Simulation summary

Compound & Symmetry & Case & Theory & Calculated band gap [eV] & experimental value \\
\hline
SrCaPbSnO6 & Cm & - & PBE & 0.95 & - \\
rock-salt CsF & Fm-3m & (110) surface, 12.8 Å film & PBE & 4.59 & bulk CsF (rocksalt, Fm-3m): band gap 9.9 eV \\